* W2Nb (Cmcm, orthorhombic), -2.4% biaxial strain parallel to (100): PBEsol cell volume per atom 15.8 A^3/atom
* HfPd4Au (F-43m, cubic): r²SCAN+rVV10 cell volume per atom 16.2 A^3/atom